DFT results

LaNiIn4 [#63]; r²SCAN+rVV10; magnetic moment 0.00 μB/atom
Ag3SnTe3 [R-3]; r2SCAN; bulk elastic modulus 37 GPa